{"formula": "Ru(EtCp)2 adsorbed on bare amorphous InGaZnO4", "case": "coverage 0.86 per nm², intact", "xc": "ωB97M-V//r2SCAN+rVV10", "remark": "not checked against measurements; one small patch, and a learned potential made the glass; a bond of the surface opens", "adsorption energy (negative if bound) [eV]": -1.75}
{"formula": "bare (110) face of NiAl", "case": "C atom (bonded to H, N and 2 C; one of 2 alike) of intact adsorbed SiH3(NiPr2), adsorbed at a surface density of 1.08 × 10¹⁴ per cm²", "xc": "r2SCAN ΔSCF on r2SCAN+rVV10 geometries", "remark": "not checked against measurements; partly dissociated, with a bond stretched by over 18%", "initial-state part of the C 1s shift (relative to C bonded to H, N and 2 C in gaseous SiH3(NiPr2), after adding the adsorbate-free surface's work function) [eV]": 0.94}